First-principles data

r2SCAN meta-GGA predicts that Sr$_2$Ag$_6$ZnGa [C2/m, #12] has a R(450 nm) of 70 %, a R(550 nm) of 72 %, a R(633 nm) of 70 % and a R(650 nm) of 70 %. r2SCAN meta-GGA predicts that sodium (Na) [P6$_3$/mmc, #194] has a R(450 nm) of 95 %, a R(550 nm) of 96 %, a R(633 nm) of 96 % and a R(650 nm) of 96 %. r2SCAN meta-GGA gives Sc4In3Ge [Pmm2] a R(450 nm) of 42 %, a R(550 nm) of 46 %, a R(633 nm) of 44 % and a R(650 nm) of 43 %. r2SCAN meta-GGA gives BaMg$_2$In$_4$Al [R$\bar{3}$m, #166] a R(450 nm) of 72 %, a R(550 nm) of 76 %, a R(633 nm) of 77 % and a R(650 nm) of 77 %.